DFT results

Hf3ZrNi2 (Fmm2) was studied in r²SCAN (remark: metallic, and in good metals electrons carry most of the heat), where its bulk over shear modulus equals 5.57, its longitudinal sound speed equals 3.82 km/s, its transverse sound speed equals 1.45 km/s, its mean sound speed equals 1.65 km/s, its Debye temperature equals 188 K and its minimum lattice thermal conductivity equals 0.55 W/(m K).